DFT results

Formula & Theory & Remark & Result \\
\hline
melt-quenched amorphous S-Ge-As (25 at.% Ge and 24 at.% As, balance S) & HSE06 & a learned potential made the glass & calculated E_g (without band tails) 2.41 eV \\
melt-quenched amorphous SiON (39.2 at.% Si, 25.5 at.% O and 35.3 at.% N) & r2SCAN & a learned potential made the glass & static k value 6.83 \\
amorphous N55Si30B15 at 2.854 g/cm³ & r2SCAN & a learned potential made the glass & static k value 8.29 \\
melt-quenched amorphous Si-doped TiO2 (13 cation % Si) & r²SCAN+rVV10 & a learned potential made the glass & gravimetric density 3.693 g cm⁻³; Young's modulus of elasticity 117 GPa; average cation coordination number 5.43; mean bond distance 1.912 Å; formation energy -3.23 eV/atom \\
melt-quenched amorphous zirconium titanium tantalum oxide (Zr0.65Ti0.22Ta0.13O2.065) & r2SCAN & a learned potential made the glass & static k value 25.1 \\
amorphous Ge30S48Se22 & r²SCAN with HSE06's shift & a learned potential made the glass & optical constant n at 1550 nm 2.164 \\
melt-quenched amorphous bismuth niobium zirconium tellurium oxide (Bi0.15Nb0.15Zr0.06Te0.64O2) & r²SCAN with HSE06's shift & a learned potential made the glass & calculated Tauc band gap 3.64 eV; optical constant n at 633 nm 2.192 \\
melt-quenched amorphous S-Ge-Si (13 at.% Ge and 7 at.% Si, balance S) & HSE06 & a learned potential made the glass & calculated E_g (without band tails) 3.37 eV \\
melt-quenched amorphous Sb-S-Ge-Sn (30 at.% S, 20 at.% Ge and 15 at.% Sn, balance Sb) & r²SCAN with HSE06's shift & a learned potential made the glass; this method failed a lab check: Tauc gap, between like materials & calculated Tauc band gap 0.254 eV \\
melt-quenched amorphous silicon aluminum strontium oxide (Si0.59Al0.29Sr0.12O1.735) & r2SCAN & a learned potential made the glass & calculated band gap E_g including band-tail states 4.64 eV \\
melt-quenched amorphous silicon lanthanum aluminum oxide (Si0.42La0.36Al0.22O1.71) & a learned potential & - & specific mass 4.058 g cm⁻³; atomic density (N) 69.63 atoms/nm³; average cation coordination number 5.209 \\
melt-quenched amorphous Se-Sb (5 at.% Sb, balance Se) & r²SCAN with HSE06's shift & a learned potential made the glass & optical constant n at 1550 nm 2.723 \\
melt-quenched amorphous Se-Sb-Ge-Te (29 at.% Sb, 23 at.% Ge and 9 at.% Te, balance Se) & r²SCAN+rVV10 & a learned potential made the glass & gravimetric density 5.218 g cm⁻³; Young's modulus of elasticity 23.4 GPa; average coordination number 2.81; mean bond distance 2.623 Å; formation energy -0.0793 eV/atom \\
melt-quenched amorphous Se-P (8 at.% P, balance Se) & r²SCAN+rVV10 & a learned potential made the glass & gravimetric density 4.050 g cm⁻³; Young's modulus of elasticity 11.9 GPa; average coordination number 2.08; mean bond distance 2.339 Å; formation energy 0.0774 eV/atom \\
melt-quenched amorphous Ge2SbSe7 & r²SCAN with HSE06's shift & a learned potential made the glass; this method failed a lab check: Tauc gap, between like materials & calculated Tauc band gap 1.67 eV \\
melt-quenched amorphous zinc germanium tungsten indium oxide (Zn0.4Ge0.3W0.2In0.1O1.75) & r2SCAN & a learned potential made the glass & static k value 10.6 \\